Relaxed structures from a DFT study of the reaction AlCl3* → AlCl2* + Cl* on Al-terminated γ-TiAl(110) precovered with 17.5 F per nm²

They can include metastable forms and reference structures, such as a clean host or a free molecule. Learned potentials proposed many of the starting structures, and made any amorphous part.

A slab (Al48F24Ti36), relaxed in rev-vdW-DF2 with the first 48 atoms held:
108
Lattice="12.1905 0 0 -4.0635 11.2331 0 0 0 27.5" pbc="T T F"
Al 0 1.404 6
Al 4.064 1.404 6
Al 8.127 1.404 6
Al 0 4.212 6
Al 4.064 4.212 6
Al 8.127 4.212 6
Al 0 7.021 6
Al 4.064 7.021 6
Al 8.127 7.021 6
Al 0 9.829 6
Al 4.064 9.829 6
Al 8.127 9.829 6
Ti 2.032 0 7.404
Ti 6.095 0 7.404
Ti 10.159 0 7.404
Ti 2.032 2.808 7.404
Ti 6.095 2.808 7.404
Ti 10.159 2.808 7.404
Ti -2.032 5.617 7.404
Ti 2.032 5.617 7.404
Ti 6.095 5.617 7.404
Ti -2.032 8.425 7.404
Ti 2.032 8.425 7.404
Ti 6.095 8.425 7.404
Al 0 1.404 8.808
Al 4.064 1.404 8.808
Al 8.127 1.404 8.808
Al 0 4.212 8.808
Al 4.064 4.212 8.808
Al 8.127 4.212 8.808
Al 0 7.021 8.808
Al 4.064 7.021 8.808
Al 8.127 7.021 8.808
Al 0 9.829 8.808
Al 4.064 9.829 8.808
Al 8.127 9.829 8.808
Ti 2.032 0 10.212
Ti 6.095 0 10.212
Ti 10.159 0 10.212
Ti 2.032 2.808 10.212
Ti 6.095 2.808 10.212
Ti 10.159 2.808 10.212
Ti -2.032 5.617 10.212
Ti 2.032 5.617 10.212
Ti 6.095 5.617 10.212
Ti -2.032 8.425 10.212
Ti 2.032 8.425 10.212
Ti 6.095 8.425 10.212
Al -0.004 1.385 11.65
Al 4.046 1.402 11.625
Al 8.152 1.397 11.642
Al -0.008 4.209 11.624
Al 4.064 4.22 11.618
Al 8.136 4.213 11.628
Al -0.016 7.017 11.617
Al 4.082 7.01 11.629
Al 8.132 7.038 11.628
Al -0.03 9.846 11.629
Al 4.085 9.828 11.631
Al 8.127 9.829 11.599
Ti 2.065 2.83 12.902
Ti 10.131 2.823 12.927
Ti 2.042 5.605 12.897
Ti 10.133 5.646 12.925
Ti 2.008 8.409 12.874
Ti -2.056 11.206 12.947
Ti 6.102 0.046 12.973
Ti 6.062 2.827 12.96
Ti 6.156 5.616 13.042
Ti 6.058 8.397 13.015
Ti -2.049 8.463 12.963
Ti 6.136 11.171 12.995
F 1.89 1.43 14.542
Al 0.019 1.496 14.549
Al 0.013 4.287 14.547
F 1.936 6.976 14.549
Al 3.813 9.773 14.45
F 10.351 1.4 14.577
F 1.89 4.23 14.563
F 10.332 4.253 14.575
F -1.776 7.057 14.571
Al 0.071 7.116 14.579
Al 0.452 9.897 14.557
F -2.507 9.829 14.735
F 6.888 9.739 14.833
Al 4.75 1.317 15.034
Al 4.737 4.157 15.036
Al 7.406 1.159 15.066
Al 7.396 4.052 15.071
Al 7.371 6.723 15.141
Al 4.717 7.086 15.086
F 0.015 2.915 15.723
F 0.043 5.686 15.728
F 8.257 2.609 15.804
F 3.878 2.728 15.834
F 3.908 5.598 15.823
F 8.417 7.972 15.808
F 3.799 8.448 15.839
F 0.088 8.5 15.77
F 4.323 11.042 15.796
F -0.242 11.14 15.786
F 0.081 0.348 15.899
Al 8.314 9.782 15.921
F 8.266 5.365 16.01
F 6.075 1.196 16.348
F 6.041 4.069 16.356
F 6.045 7.087 16.386
F 8.429 9.74 17.576
